Relaxed structures from a DFT study of a Ge dangling bond (backed by three Si) near the interface of SiO2 on relaxed Si0.75Ge0.25(001)

They can include metastable forms and reference structures, such as a clean host or a free molecule. Learned potentials proposed many of the starting structures, and made any amorphous part.

A reaction's end (FGe24H4O72Si112, net moment 1 μB), relaxed in r2SCAN:
213
Lattice="10.9898 0 0 0 10.9898 0 0.0872 0.6446 30.3031" pbc="T T T"
O 10.39 5.4 0.039
O 10.832 0.411 0.297
Si 6.519 6.267 0.3
O 3.417 0.034 0.397
Ge 1.527 7.212 0.45
Ge 6.525 1.194 0.545
Si 4.646 4.709 0.582
O 5.196 9.231 0.766
Si 9.812 10.198 0.774
Si 0.882 1.56 0.854
Si 9.403 4.397 0.859
Si 2.661 0.424 1.829
Si 2.827 5.694 1.813
Si 5.532 2.951 1.892
Si 0.048 8.516 1.906
Si 8.143 0.225 2.04
Si 8.02 5.804 2.085
Si 5.669 8.348 2.057
Si 10.771 3.05 2.18
Si 1.478 9.835 3.233
Si 4.09 1.665 3.257
Si 1.407 4.379 3.263
Si 4.069 7.1 3.27
Si 9.58 7.174 3.257
Si 6.843 4.263 3.388
Si 6.923 9.784 3.418
Si 9.464 1.604 3.45
Ge 10.991 0.177 4.645
Ge 10.964 5.743 4.632
Ge 5.442 0.222 4.659
Si 2.751 3.009 4.664
Ge 5.417 5.679 4.684
Si 2.762 8.486 4.673
Si 8.204 2.995 4.818
Si 8.308 8.476 4.757
Ge 1.388 1.605 6.058
Ge 6.828 1.591 6.141
Si 4.071 4.329 6.118
Si 9.626 4.353 6.099
Ge 1.365 7.129 6.078
Ge 6.883 7.07 6.077
Si 4.106 9.821 6.078
Si 9.647 9.824 6.128
Si 5.489 8.472 7.441
Si 2.759 0.199 7.455
Si 8.263 0.203 7.469
Si 5.45 2.978 7.498
Si 10.99 2.974 7.45
Si 2.725 5.713 7.462
Si 8.258 5.694 7.476
Si 10.987 8.472 7.507
Si 4.098 1.588 8.832
Si 9.624 1.596 8.81
Si 1.382 4.316 8.813
Si 6.891 4.307 8.825
Si 4.112 7.099 8.793
Si 9.597 7.09 8.833
Si 1.41 9.816 8.837
Si 6.885 9.813 8.802
Si 2.763 2.975 10.185
Si 8.279 2.953 10.188
Ge 5.476 5.691 10.174
Ge 10.963 5.663 10.194
Si 2.785 8.453 10.199
Si 8.236 8.466 10.179
Ge 5.503 11.188 10.198
Ge 10.999 11.193 10.207
Ge 1.423 1.619 11.623
Ge 6.921 1.601 11.623
Si 4.117 4.309 11.583
Si 9.611 4.279 11.611
Ge 1.41 7.04 11.588
Ge 6.875 7.085 11.591
Si 4.144 9.798 11.592
Si 9.597 9.796 11.56
Si 8.242 5.659 12.941
Si 10.946 8.408 12.892
Si 5.521 3.02 12.97
Si 11.01 2.978 13.018
Si 2.761 5.62 12.996
Si 5.474 8.431 12.988
Si 2.832 11.194 12.955
Si 8.303 11.163 12.981
Si 1.358 9.791 14.143
Si 4.231 1.606 14.312
Si 9.64 1.598 14.341
Si 4.067 7.049 14.328
Si 9.633 6.978 14.275
Si 6.945 9.739 14.295
Si 1.427 4.27 14.443
Si 6.851 4.411 14.38
Si 8.272 3.019 15.647
Si 2.629 8.427 15.566
Si 8.316 8.358 15.639
Ge 0.062 11.144 15.644
Ge 5.655 11.169 15.663
Si 2.813 2.836 15.777
Ge 11.029 5.718 15.806
Ge 5.444 5.814 15.828
Ge 3.73 10.145 16.726
Si 10.103 9.318 16.819
Si 1.993 0.824 16.864
Si 7.102 1.558 17.006
Si 0.862 7.688 16.952
Si 4.192 4.234 17.135
Ge 9.744 4.133 17.194
Si 6.902 7.23 17.169
H 10.768 3.075 17.628
O 8.346 0.922 17.904
O 7.535 6.094 18.147
O 6.358 8.389 18.21
H 3.938 9.737 18.175
Si 5.476 2.602 18.291
O 3.265 5.036 18.275
O 9.702 9.701 18.377
O 1.822 0.683 18.529
O 1.092 7.585 18.6
O 4.314 1.509 18.689
Si 8.74 5.394 18.968
Si 8.855 10.9 19.056
Si 2.885 1.496 19.448
O 0.872 5.131 19.43
O 2.203 2.941 19.49
Si 2.352 4.518 19.514
O 9.748 6.571 19.483
O 6.152 3.042 19.698
Si 0.361 6.643 19.696
Si 6.512 9.031 19.692
O 7.512 10.294 19.73
O 9.814 0.659 20.141
O 5.055 9.525 20.227
O 8.099 4.679 20.286
Si 6.649 4.131 20.767
O 5.557 5.321 20.79
O 7.066 7.942 20.776
O 3.178 1.003 20.947
O 2.973 4.891 20.951
O 3.861 7.313 20.979
O 0.747 7.093 21.194
Si 4.183 5.808 21.465
Si 4.274 8.797 21.455
Si 10.327 11.255 21.631
O 9.916 9.709 21.834
O 2.955 9.594 21.903
O 0.919 11.365 21.963
Si 2.511 11.138 22.137
O 6.724 3.392 22.191
Si 6.825 7.927 22.384
O 9.532 1.156 22.701
O 5.373 8.624 22.659
Si 0.615 6.799 22.774
O 6.886 6.409 22.92
O 11.047 5.321 23.104
O 4.223 5.698 23.078
O 7.952 8.716 23.201
Si 9.527 9.007 23.231
O 10.504 7.764 23.42
O 2.02 7.011 23.537
O 3.084 0.56 23.589
Si 6.429 3.018 23.734
O 5.006 2.3 23.939
O 9.565 3.421 23.854
Si 9.098 1.913 24.047
O 7.497 1.904 24.204
Si 10.075 4.854 24.309
Si 3.242 6.237 24.254
Si 7.203 5.875 24.422
O 9.76 9.925 24.504
O 6.565 4.394 24.591
O 8.805 5.819 24.565
Si 3.946 1.351 24.71
O 2.739 4.969 25.105
O 4.007 7.268 25.226
O 9.724 1.31 25.41
O 2.925 2.361 25.449
O 6.605 6.935 25.493
O 10.89 4.764 25.695
Si 10.149 10.788 25.774
O 4.636 11.382 25.84
O 0.753 10.728 26.028
Si 3.11 3.8 26.143
Si 5.253 7.434 26.25
O 4.596 3.99 26.742
O 5.305 8.978 26.74
O 9.4 10.187 27.084
Si 4.506 10.346 27.11
Si 10.565 4.782 27.27
O 2.93 10.027 27.282
O 2.189 3.858 27.448
O 9.014 5.155 27.522
O 5.067 6.461 27.531
Si 1.528 10.778 27.452
O 1.687 1.319 27.905
O 10.789 3.307 27.929
O 0.506 5.939 27.945
Si 5.151 4.896 27.958
O 6.645 4.307 28.169
Si 1.306 2.824 28.301
Si 10.021 9.602 28.459
O 0.605 10.014 28.535
O 10.02 7.992 28.567
O 5.016 10.932 28.555
Si 7.967 5.025 28.737
Si 0.128 6.939 29.161
O 7.51 6.474 29.267
O 4.343 4.788 29.364
H 7.34 2.28 29.596
O 9.22 10.243 29.705
O 1.576 3.019 29.872
O 8.638 4.234 30.001
H 6.14 8.203 30.068
F 2.853 8.952 30.136
Si 4.976 11.196 30.181

A reaction's end (FGe24H3O72Si112), relaxed in r2SCAN:
212
Lattice="10.9898 0 0 0 10.9898 0 0.0872 0.6446 30.3031" pbc="T T T"
O 10.622 5.275 0.131
O 10.916 0.368 0.305
O 3.561 0.019 0.391
O 5.401 9.183 0.426
Ge 6.623 1.229 0.529
Ge 1.637 7.226 0.589
Si 4.693 4.704 0.701
Si 6.564 6.27 0.711
Si 0.957 1.533 0.829
Si 9.856 10.197 0.782
Si 9.505 4.374 0.898
Si 5.785 8.248 1.713
Si 2.753 0.413 1.79
Si 5.601 2.912 1.935
Si 2.885 5.67 1.915
Si 0.082 8.509 1.947
Si 8.199 0.215 2.048
Si 10.826 2.969 2.189
Si 8.198 5.671 2.257
Si 4.212 7.123 3.222
Si 1.55 9.834 3.225
Si 4.152 1.618 3.269
Si 1.442 4.327 3.287
Si 9.675 7.15 3.339
Si 6.947 9.671 3.28
Si 9.524 1.554 3.481
Si 6.924 4.165 3.469
Ge 5.506 0.121 4.605
Si 2.859 8.464 4.639
Ge 0.071 0.144 4.66
Si 2.806 2.967 4.672
Ge 0.052 5.701 4.678
Ge 5.5 5.661 4.677
Si 8.333 8.46 4.739
Si 8.274 2.913 4.883
Ge 6.87 1.494 6.136
Ge 1.439 1.581 6.074
Si 4.131 4.307 6.101
Si 9.68 4.321 6.127
Ge 6.94 7.05 6.084
Ge 1.462 7.104 6.065
Si 4.161 9.792 6.077
Si 9.687 9.796 6.117
Si 5.536 8.444 7.444
Si 2.813 0.174 7.453
Si 8.315 0.158 7.485
Si 0.054 2.948 7.468
Si 5.5 2.932 7.47
Si 2.794 5.685 7.463
Si 8.308 5.672 7.483
Si 0.055 8.44 7.479
Si 4.142 1.569 8.826
Si 9.665 1.573 8.815
Si 1.435 4.299 8.814
Si 6.93 4.275 8.809
Si 4.161 7.076 8.799
Si 9.652 7.07 8.825
Si 1.45 9.794 8.825
Si 6.929 9.782 8.809
Si 8.317 2.936 10.183
Si 2.806 2.955 10.183
Ge 11.008 5.645 10.188
Ge 5.521 5.663 10.168
Si 2.821 8.433 10.192
Si 8.283 8.441 10.177
Ge 0.051 11.17 10.203
Ge 5.544 11.169 10.191
Ge 1.455 1.607 11.618
Ge 6.953 1.591 11.614
Si 4.149 4.297 11.578
Si 9.644 4.271 11.603
Ge 1.438 7.031 11.584
Ge 6.913 7.068 11.585
Si 4.174 9.786 11.582
Si 9.63 9.783 11.556
Si 8.28 5.654 12.938
Si 10.973 8.397 12.89
Si 2.86 11.18 12.947
Si 0.045 2.97 13.009
Si 5.55 3.01 12.959
Si 2.786 5.611 12.985
Si 5.505 8.423 12.977
Si 8.331 11.156 12.971
Si 1.378 9.784 14.137
Si 4.254 1.599 14.297
Si 9.658 1.596 14.332
Si 4.083 7.047 14.31
Si 9.654 6.982 14.283
Si 6.969 9.742 14.288
Si 1.442 4.273 14.433
Si 6.876 4.408 14.359
Si 8.284 3.021 15.632
Si 2.644 8.421 15.561
Si 8.335 8.372 15.645
Ge 0.076 11.14 15.633
Si 2.826 2.828 15.747
Ge 5.675 11.172 15.656
Ge 0.061 5.725 15.811
Ge 5.465 5.812 15.795
Ge 3.746 10.146 16.706
Si 2.008 0.821 16.842
Si 10.114 9.339 16.842
Si 7.103 1.581 17.003
Si 0.877 7.703 16.964
Si 4.197 4.237 17.085
Si 6.886 7.252 17.145
Ge 9.742 4.144 17.181
H 10.749 3.08 17.637
O 8.35 0.961 17.907
O 7.52 6.125 18.127
O 3.26 5.072 18.193
O 6.309 8.401 18.183
H 3.937 9.744 18.157
Si 5.462 2.623 18.276
O 9.716 9.756 18.395
O 1.833 0.677 18.506
O 1.106 7.604 18.615
O 4.331 1.505 18.697
Si 8.728 5.423 18.937
Si 8.828 10.932 19.064
O 0.854 5.121 19.325
Si 2.883 1.511 19.42
O 2.215 2.962 19.389
Si 2.345 4.538 19.422
O 9.746 6.594 19.445
O 6.098 3.131 19.68
Si 0.358 6.624 19.666
Si 6.449 9.066 19.656
O 7.467 10.313 19.684
O 9.717 0.703 20.2
O 4.995 9.589 20.18
O 8.074 4.737 20.262
Si 6.619 4.209 20.744
O 5.527 5.398 20.825
O 6.982 7.993 20.765
O 3.115 1.066 20.943
O 2.956 4.919 20.859
O 3.789 7.379 20.887
O 0.75 6.958 21.192
Si 4.109 5.885 21.409
Si 4.184 8.862 21.39
Si 10.248 11.286 21.679
O 2.858 9.652 21.842
O 9.935 9.709 21.83
O 0.839 0.473 21.969
Si 2.425 11.195 22.117
O 6.76 3.457 22.157
Si 6.728 8.028 22.371
O 5.258 8.691 22.617
Si 0.45 6.665 22.748
O 9.412 1.102 22.798
O 6.835 6.529 22.938
O 4.056 5.835 23.018
O 10.94 5.168 23.107
O 7.83 8.903 23.146
O 10.143 7.513 23.166
Si 9.438 8.94 23.153
O 2.981 0.595 23.58
O 1.772 6.994 23.629
O 4.978 2.246 23.747
Si 6.341 3.091 23.669
Si 9.047 1.834 24.191
Si 3.113 6.318 24.246
O 7.477 2.138 24.279
O 9.886 3.186 24.268
Si 10.034 4.766 24.394
Si 7.044 5.872 24.404
O 6.215 4.482 24.498
O 8.606 5.509 24.525
O 9.896 9.63 24.503
Si 3.929 1.387 24.627
O 2.778 5.027 25.141
O 3.908 7.392 25.154
O 3.007 2.433 25.437
O 9.398 0.965 25.499
O 6.507 6.943 25.505
O 4.662 11.422 25.722
O 10.824 5.118 25.753
Si 10.076 10.533 25.79
O 0.677 10.683 26.017
Si 3.144 3.854 26.176
Si 5.14 7.515 26.206
O 5.24 9.056 26.691
O 4.595 4.044 26.861
Si 4.501 10.463 27.037
O 9.4 9.846 27.094
Si 10.552 5.079 27.335
O 2.919 10.24 27.279
O 2.144 3.882 27.418
Si 1.447 10.842 27.429
O 4.876 6.586 27.505
O 9.061 5.612 27.687
O 1.388 1.404 27.823
O 10.701 3.567 27.944
Si 5.131 5.061 27.995
O 0.64 6.109 27.996
O 6.695 4.683 28.137
Si 1.177 2.928 28.263
O 5.074 11.107 28.427
Si 10.045 9.529 28.539
O 0.621 9.981 28.525
Si 7.943 5.417 28.836
O 10.056 7.969 28.915
Si 0.275 6.957 29.325
O 4.418 4.909 29.444
O 7.379 6.804 29.503
H 7.465 2.417 29.631
O 9.239 10.317 29.693
O 1.538 3.034 29.827
O 8.576 4.484 30.017
Si 5.097 11.249 30.065
F 2.934 9.004 30.299

A reaction's end (FGe24H4O72Si112, net moment 1 μB), relaxed in HSE06:
213
Lattice="10.9898 0 0 0 10.9898 0 0.0872 0.6446 30.3031" pbc="T T T"
O 10.612 5.26 0.138
O 10.903 0.367 0.343
O 5.263 9.091 0.424
O 3.515 10.928 0.427
Ge 6.599 1.217 0.567
Ge 1.686 7.347 0.612
Si 4.677 4.729 0.708
Si 0.953 1.532 0.831
Si 6.571 6.253 0.756
Si 9.853 10.196 0.819
Si 9.504 4.372 0.918
Si 2.72 0.399 1.822
Si 5.78 8.228 1.768
Si 5.566 2.921 1.946
Si 2.864 5.714 1.905
Si 0.072 8.507 1.973
Si 8.196 0.222 2.073
Si 10.835 2.975 2.195
Si 8.205 5.662 2.29
Si 4.127 1.621 3.28
Si 1.442 4.343 3.288
Si 4.199 7.111 3.251
Si 6.934 9.688 3.295
Si 1.522 9.833 3.257
Si 9.657 7.159 3.364
Si 9.526 1.568 3.494
Si 6.913 4.155 3.479
Ge 5.485 0.129 4.616
Ge 0.055 0.149 4.683
Si 2.787 2.975 4.679
Ge 0.042 5.704 4.684
Ge 5.493 5.652 4.692
Si 2.849 8.468 4.653
Si 8.31 8.461 4.755
Si 8.267 2.916 4.894
Ge 6.862 1.494 6.143
Ge 1.426 1.589 6.087
Si 4.119 4.303 6.111
Si 9.671 4.326 6.135
Ge 6.924 7.047 6.1
Ge 1.452 7.104 6.075
Si 4.148 9.794 6.089
Si 9.668 9.798 6.128
Si 2.802 0.177 7.46
Si 5.491 2.932 7.475
Si 0.041 2.954 7.477
Si 2.785 5.684 7.47
Si 8.301 5.674 7.491
Si 0.042 8.442 7.484
Si 5.522 8.446 7.453
Si 8.303 11.147 7.495
Si 4.134 1.57 8.829
Si 9.655 1.576 8.818
Si 1.427 4.3 8.818
Si 6.923 4.275 8.81
Si 4.149 7.077 8.802
Si 9.643 7.072 8.829
Si 1.44 9.794 8.825
Si 6.919 9.78 8.814
Si 8.309 2.939 10.181
Si 2.799 2.956 10.182
Ge 11.002 5.648 10.189
Ge 5.514 5.665 10.166
Si 2.811 8.435 10.191
Si 8.275 8.442 10.177
Ge 0.045 11.173 10.202
Ge 5.535 11.17 10.192
Ge 1.452 1.606 11.619
Ge 6.947 1.591 11.611
Si 4.144 4.297 11.573
Si 9.637 4.272 11.599
Ge 1.434 7.032 11.583
Ge 6.907 7.067 11.585
Si 4.167 9.785 11.58
Si 9.625 9.784 11.55
Si 5.545 3.011 12.95
Si 8.277 5.653 12.933
Si 10.968 8.401 12.882
Si 2.859 11.178 12.947
Si 0.041 2.974 13.002
Si 2.784 5.611 12.978
Si 5.497 8.425 12.974
Si 8.33 11.156 12.96
Si 1.376 9.782 14.131
Si 4.255 1.599 14.288
Si 9.655 1.596 14.317
Si 6.874 4.403 14.347
Si 4.076 7.049 14.303
Si 9.653 6.986 14.27
Si 6.97 9.744 14.274
Si 1.44 4.275 14.421
Si 8.286 3.016 15.616
Si 2.636 8.419 15.554
Si 8.34 8.379 15.628
Ge 0.079 11.145 15.615
Ge 5.684 11.177 15.645
Si 2.825 2.829 15.727
Ge 0.057 5.729 15.794
Ge 5.467 5.81 15.776
Ge 3.749 10.15 16.683
Si 2.015 0.826 16.821
Si 10.117 9.348 16.829
Si 7.115 1.584 17
Si 0.868 7.702 16.959
Si 4.199 4.233 17.061
Si 6.896 7.249 17.117
Ge 9.751 4.134 17.158
H 10.76 3.068 17.606
O 8.348 0.979 17.927
O 7.546 6.123 18.085
H 3.938 9.747 18.136
Si 5.459 2.623 18.249
O 3.27 5.06 18.174
O 6.317 8.394 18.153
O 9.724 9.777 18.376
O 1.841 0.684 18.483
O 4.332 1.494 18.641
O 1.087 7.585 18.608
Si 8.727 5.404 18.912
Si 8.835 10.936 19.068
O 0.864 5.1 19.293
Si 2.902 1.503 19.394
O 2.241 2.954 19.382
Si 2.358 4.529 19.403
O 9.747 6.557 19.446
Si 6.458 9.052 19.626
O 6.055 3.131 19.666
Si 0.357 6.591 19.656
O 7.478 10.294 19.668
O 5.005 9.57 20.148
O 9.716 0.689 20.22
O 8.052 4.709 20.217
Si 6.602 4.198 20.724
O 6.988 7.971 20.721
O 2.959 4.922 20.837
O 5.524 5.394 20.824
O 3.166 1.057 20.91
O 3.788 7.377 20.878
O 0.747 6.9 21.186
Si 4.105 5.884 21.398
Si 4.203 8.856 21.369
Si 10.295 11.319 21.694
O 2.893 9.662 21.834
O 0.892 0.51 21.929
O 10.005 9.751 21.902
O 6.755 3.445 22.131
Si 2.471 11.209 22.095
Si 6.751 8.016 22.327
O 5.285 8.676 22.582
Si 0.446 6.639 22.747
O 9.507 1.176 22.814
O 6.883 6.524 22.902
O 4.045 5.829 23.004
O 10.934 5.153 23.143
O 10.148 7.506 23.135
O 7.846 8.914 23.074
Si 9.448 8.932 23.163
O 3.023 0.608 23.56
O 1.767 6.971 23.625
Si 6.37 3.098 23.655
O 5.028 2.229 23.763
Si 9.096 1.855 24.219
Si 3.117 6.315 24.24
O 7.531 2.176 24.254
O 9.939 3.194 24.408
Si 7.061 5.885 24.377
O 6.23 4.496 24.467
Si 10.051 4.783 24.454
O 8.613 5.506 24.54
Si 3.958 1.389 24.626
O 9.82 9.542 24.574
O 3.908 7.411 25.12
O 2.823 5.034 25.159
O 3.032 2.442 25.416
O 6.515 6.987 25.437
O 9.378 0.924 25.496
O 4.665 11.424 25.74
O 10.827 5.206 25.798
Si 10.039 10.492 25.815
O 0.645 10.633 26.009
Si 3.169 3.847 26.182
Si 5.147 7.518 26.164
O 5.222 9.052 26.68
O 4.61 3.991 26.896
Si 4.486 10.454 27.041
O 9.382 9.85 27.146
O 2.899 10.275 27.274
O 2.149 3.876 27.407
Si 10.575 5.14 27.383
O 4.924 6.531 27.412
Si 1.418 10.853 27.409
O 9.08 5.65 27.748
O 1.327 1.421 27.758
O 10.711 3.616 27.96
Si 5.162 5.045 27.988
O 6.724 4.671 28.147
O 0.668 6.152 28.053
Si 1.168 2.935 28.247
O 0.619 10.018 28.54
O 5.048 11.064 28.462
Si 10.051 9.542 28.581
Si 7.95 5.415 28.871
O 10.086 7.993 28.977
F 3.961 8.166 29.314
O 4.454 4.945 29.443
Si 0.304 6.984 29.398
O 7.368 6.79 29.545
H 7.385 2.38 29.623
O 9.237 10.324 29.731
O 1.547 2.987 29.809
H 4.511 8.746 29.828
O 8.557 4.471 30.057
Si 5.064 11.235 30.096

A reaction's end (FGe24H4O72Si112, net moment 1 μB), relaxed in HSE06:
213
Lattice="10.9898 0 0 0 10.9898 0 0.0872 0.6446 30.3031" pbc="T T T"
O 5.848 9.289 0.072
O 10.628 5.3 0.203
O 10.959 0.338 0.352
Ge 6.69 1.312 0.515
O 3.744 10.875 0.458
Ge 1.678 7.226 0.609
Si 1.021 1.499 0.818
Si 4.686 4.727 0.756
Si 6.505 6.326 0.78
Si 9.879 10.19 0.817
Si 9.496 4.394 0.939
Si 5.755 8.455 1.492
Si 2.845 0.366 1.767
H 4.311 8.573 1.906
Si 5.627 2.931 1.953
Si 2.873 5.645 1.966
Si 0.119 8.508 1.971
Si 8.198 0.208 2.059
Si 10.848 2.936 2.176
Si 8.181 5.704 2.284
Si 1.605 9.819 3.232
Si 4.176 1.613 3.27
Si 1.429 4.293 3.311
Si 6.909 9.653 3.252
Si 9.695 7.149 3.353
Si 9.553 1.522 3.481
Si 6.96 4.15 3.494
Si 4.149 6.908 3.468
Ge 5.511 0.105 4.608
Ge 0.096 0.111 4.664
Si 2.813 2.94 4.679
Ge 0.049 5.68 4.694
Si 2.86 8.438 4.695
Si 8.318 8.453 4.714
Ge 5.542 5.541 4.808
Si 8.308 2.879 4.888
Ge 6.88 1.472 6.139
Ge 1.446 1.555 6.084
Si 9.685 4.3 6.144
Ge 6.96 7.04 6.106
Ge 1.448 7.076 6.101
Si 4.174 9.78 6.098
Si 9.68 9.772 6.109
Si 4.118 4.224 6.175
Si 0.062 2.928 7.477
Si 5.508 2.873 7.513
Si 2.795 5.659 7.487
Si 8.316 5.652 7.5
Si 0.034 8.419 7.494
Si 5.545 8.428 7.458
Si 2.816 11.141 7.469
Si 8.324 11.127 7.487
Si 9.669 1.555 8.817
Si 1.437 4.273 8.83
Si 6.932 4.254 8.817
Si 9.651 7.046 8.845
Si 4.165 7.058 8.805
Si 1.444 9.77 8.827
Si 6.939 9.762 8.816
Si 4.144 1.526 8.858
Si 2.811 2.932 10.193
Si 8.322 2.918 10.183
Ge 5.524 5.646 10.172
Ge 11.012 5.623 10.199
Si 2.819 8.414 10.192
Si 8.283 8.421 10.186
Ge 5.551 11.135 10.209
Ge 0.054 11.153 10.205
Ge 1.455 1.587 11.625
Ge 6.956 1.575 11.613
Si 4.15 4.281 11.579
Si 9.642 4.253 11.606
Ge 1.44 7.014 11.587
Ge 6.91 7.052 11.593
Si 4.171 9.761 11.589
Si 9.632 9.767 11.556
Si 8.282 5.638 12.937
Si 10.973 8.383 12.886
Si 0.044 2.957 13.009
Si 5.553 2.996 12.952
Si 2.789 5.595 12.982
Si 5.499 8.406 12.984
Si 8.335 11.141 12.964
Si 2.862 11.161 12.95
Si 1.377 9.766 14.134
Si 4.255 1.588 14.287
Si 9.654 1.583 14.322
Si 4.075 7.035 14.309
Si 9.653 6.974 14.277
Si 6.97 9.734 14.277
Si 1.44 4.265 14.423
Si 6.876 4.392 14.35
Si 8.287 3.007 15.62
Si 2.636 8.407 15.56
Si 8.336 8.369 15.632
Ge 0.076 11.13 15.615
Ge 5.679 11.169 15.643
Si 2.827 2.822 15.726
Ge 0.059 5.719 15.8
Ge 5.468 5.798 15.777
Ge 3.746 10.143 16.683
Si 2.012 0.82 16.811
Si 10.114 9.337 16.833
Si 7.102 1.58 16.995
Si 0.868 7.695 16.964
Si 4.193 4.231 17.063
Si 6.887 7.241 17.119
Ge 9.753 4.123 17.163
H 10.759 3.058 17.616
O 8.331 0.96 17.913
O 7.545 6.113 18.077
H 3.932 9.748 18.138
O 3.266 5.069 18.171
O 6.298 8.371 18.166
Si 5.453 2.625 18.254
O 9.713 9.767 18.378
O 1.832 0.686 18.472
O 4.329 1.493 18.644
O 1.087 7.588 18.614
Si 8.727 5.402 18.909
Si 8.812 10.923 19.059
O 0.861 5.105 19.3
Si 2.891 1.509 19.381
O 2.237 2.962 19.364
Si 2.356 4.536 19.401
O 9.743 6.561 19.438
Si 6.433 9.041 19.634
O 6.045 3.142 19.669
Si 0.351 6.596 19.661
O 7.457 10.28 19.66
O 4.981 9.572 20.147
O 9.679 0.694 20.208
O 8.047 4.721 20.215
Si 6.6 4.208 20.726
O 6.954 7.974 20.748
O 2.958 4.921 20.837
O 3.137 1.062 20.898
O 5.516 5.398 20.851
O 3.774 7.383 20.887
O 0.731 6.904 21.193
Si 4.092 5.891 21.412
Si 4.173 8.868 21.372
Si 10.252 11.316 21.681
O 2.859 9.672 21.827
O 0.849 0.512 21.901
O 9.962 9.747 21.883
O 6.785 3.458 22.13
Si 2.426 11.22 22.075
Si 6.709 8.037 22.353
O 5.247 8.709 22.594
O 9.461 1.161 22.807
Si 0.417 6.652 22.753
O 4.012 5.851 23.018
O 6.815 6.553 22.951
O 10.11 7.512 23.128
O 7.813 8.929 23.094
O 10.903 5.166 23.151
Si 9.417 8.941 23.157
O 2.953 0.651 23.536
Si 6.348 3.094 23.635
O 1.732 6.997 23.635
O 4.983 2.255 23.677
Si 9.046 1.844 24.208
O 7.473 2.137 24.254
Si 3.08 6.337 24.251
O 9.861 3.202 24.366
Si 10 4.787 24.444
Si 7.012 5.883 24.408
O 6.205 4.478 24.469
O 8.573 5.53 24.547
Si 3.933 1.418 24.568
O 9.811 9.56 24.557
O 2.763 5.051 25.154
O 3.873 7.415 25.156
O 3.06 2.468 25.418
O 9.364 0.933 25.493
O 6.456 6.941 25.509
O 4.665 11.42 25.625
O 10.776 5.171 25.8
Si 10.033 10.502 25.804
O 0.64 10.641 25.987
Si 3.139 3.878 26.181
Si 5.104 7.545 26.209
O 5.215 9.091 26.674
O 4.561 4.103 26.91
Si 4.494 10.518 26.97
O 9.386 9.848 27.135
O 2.913 10.308 27.225
O 2.098 3.861 27.385
Si 10.516 5.109 27.38
Si 1.421 10.844 27.385
O 4.844 6.639 27.523
O 9.037 5.664 27.744
O 1.288 1.404 27.76
O 10.662 3.592 27.97
Si 5.104 5.123 28.035
O 0.628 6.101 28.052
Si 1.132 2.92 28.238
O 6.667 4.745 28.179
O 5.059 11.26 28.31
O 0.642 9.97 28.502
Si 10.066 9.531 28.563
Si 7.911 5.479 28.887
O 10.08 7.979 28.964
Si 0.283 6.957 29.377
O 4.404 4.979 29.489
O 7.327 6.843 29.572
H 7.613 2.513 29.68
O 9.282 10.325 29.721
O 1.548 2.985 29.791
Si 5.236 11.33 29.94
O 8.564 4.543 30.05
F 2.991 8.919 30.216
